First-principles data

PBEsol predicts that SiO2 (C2221) (at 6 GPa) has a G_VRH of 21.63 GPa, a polycrystalline Young's modulus (Hill) of 56.40 GPa and a Poisson's ratio (Voigt–Reuss–Hill average) of 0.304. As measured, SiO2 (amorphous) at ambient pressure has a Poisson's ratio of 0.17 (glass). As measured, SiO2 (amorphous, silica glass) at ambient pressure has a Young's modulus of 69 GPa (fibre). As measured, SiO2 (amorphous, vitreous) at ambient pressure has a shear modulus of 31 GPa (298 K).
PET-MAD-S 1.6 (machine-learned potential) gives CuGeAsS (R3m) (remark: without LO-TO splitting) a maximum zone-center phonon frequency (no LO-TO splitting) of 373 cm-1.
HSE06 gives K2TlAsCl6 (R3) (under biaxial strain of -0.8% in the (11-20) plane) an atomic volume of 32.0 Å^3/atom.
r2SCAN gives SrAu4Ag (F-43m) an electron-phonon coupling parameter of 0.427 and an electron mean free path at room temperature of 8.640 nm.
r²SCAN+D3(BJ)-ATM predicts that Cs2ScLuS4 (P-3m1) (remark: without LO-TO splitting) has a maximum zone-center phonon frequency (no LO-TO splitting) of 343 cm-1.
PBEsol gives TaCuSi2 (P4/nmm) (on the lattice of HfCuSi2) a near-Fermi-level density of states (DOS, window half-width ≈ 0.2 eV) of 0.226 states/eV per atom.
GFN1-xTB (tight binding) gives SnSi5C6 (P-4m2) an atomic volume of 11.6 Å^3/atom.
optB88-vdW predicts that CdHgO2 (P4/mmm) has a calculated E_gap of 0.00 eV.
r2SCAN gives Ag2ZnIn (Fmmm) a near-Fermi-level density of states (DOS, window half-width ≈ 0.4 eV) of 0.275 states/eV per atom.
PBEsol gives BaLaTe2 (P4/mmm) a formation enthalpy of -1.63 eV/atom.
PBEsol gives MgHfRhGa (F-43m) a formation enthalpy of -0.52 eV/atom.
HSE06 predicts that CdAs2 (I4122) (-2.25% uniaxial strain parallel to [110]) has a calculated minimum direct band gap of 1.448 eV, an E_strained − E_unstrained of 2.749 meV atom⁻¹ and a uniaxial stress (tension positive) of -1.524 GPa.
LDA gives Mg2NiCu (P4/mmm) (remark: doubtful: it includes the strain energy of another functional's geometry) a formation enthalpy of -0.10 eV/atom.
PBEsol gives CsInO2 (R-3m) a frequency of the lowest Γ-point optical mode (negative values denote imaginary frequencies) of 57.06 cm-1, a direction-averaged optical dielectric constant of 4.672, a long-wavelength refractive index n_∞ averaged over polarisation directions of 2.162 and a n_e − n_o of -0.092.
HSE06 predicts that Mg5ZnTe6 (P-31m) (+1% uniaxial strain along [0001]) has a frequency of the lowest Γ-point optical mode (negative values denote imaginary frequencies) of 45.62 cm-1.
rVV10 gives Nb4Si3GeSe4 (I-42m) a calculated E_gap of 0.00 eV.
HSE12s gives TaFe2In (Fm-3m) a calculated minimum direct band gap of 2.443 eV.
r²SCAN+SOC gives Zr2Zn (C2/m) (remark: doubtful: it includes the strain energy of another functional's geometry) a formation enthalpy of -0.20 eV/atom.
HSE06 predicts that Mg2ScNbO6 (Fm-3m) has a calculated minimum direct band gap of 2.449 eV.
DD-r²SCANH+SOC predicts that CaZrV2O8 (I-4m2) has a calculated minimum direct band gap of 4.842 eV.
PBEsol gives Ta9Sn2Pb (C2/m) an atomic volume of 18.3 Å^3/atom.
r2SCAN gives BeMg3Te4 (Cm) a harmonic mean of the directional hole effective masses of 0.456 m_0 and a Γ-point frequency of the computational cell's topmost phonon branch of 425.7 cm-1.
r2SCAN gives MgIn8 (I4/mmm) an atomic volume of 25.5 Å^3/atom.
rSCAN predicts that Ni2AuPb (P4/mmm) has an atomic volume of 15.3 Å^3/atom.